DFT results

When a complex of a substitutional beryllium impurity at the silicon site and a substitutional arsenic impurity at the silicon site in 4H-SiC (4H polytype, charge 0, spin 1/2, on the hexagonal site of Si and the quasi-cubic site of Si, about C1 symmetry, nucleus: C with 4 Si at 1.89 to 1.90 Å, 2.96 Å from the atom with the most spin) is calculated with HSE, the principal ¹³C hyperfine value (smallest in size) is 5.14 MHz, the principal ¹³C hyperfine value (middle in size) is 5.34 MHz, the principal ¹³C hyperfine value (largest in size) is 25.9 MHz and the core-polarization part of the isotropic ¹³C hyperfine coupling is -7.55 MHz. When W on C's site in C (space group Fd-3m) (charge +1, spin 1/2, about D2d symmetry, nucleus: C with 4 C at 1.54 to 1.56 Å, 2.96 Å from the atom with the most spin, mean of 8 alike) is calculated with HSE, the principal ¹³C hyperfine value (smallest in size) is 0.18 MHz, the principal ¹³C hyperfine value (middle in size) is 0.37 MHz, the principal ¹³C hyperfine value (largest in size) is 2.49 MHz and the core-polarization part of the isotropic ¹³C hyperfine coupling is 0.10 MHz.